Calculated properties

Ni-In compound NiIn6 in P4/mmm, Al_In center (site 3 of 3), 1 out of 24
functional: BEEF-vdW
near-Fermi-level density of states (DOS, window half-width ≈ 0.4 eV): 0.493 states/eV per atom

ScTiSnN in P63mc, neutral Ti-on-Sn antisite, 32-atom cell
functional: DFT-HSE06
near-Fermi-level density of states (DOS, window half-width ≈ 0.4 eV): 0.397 states/eV per atom